The band of the bend of OH bonded to Si (mixed with the motion of the slab's own bonds; the higher in wavenumber of 2 such; one mode per cell) at the reacting site before the step O-H* + SiMe3Cl → O-SiMe2Cl* + CH4 on a-SiO2 terminated by OH at an areal density of 4.1 nm⁻² (in-plane cell area of 1.5 nm²) was studied in rev-vdW-DF2 (remark: such values missed their lab check in r2SCAN+rVV10; one small patch, and a learned potential made the glass; less sure, as it couples to atoms that were held), where its wave number (harmonic) equals 852 cm-1.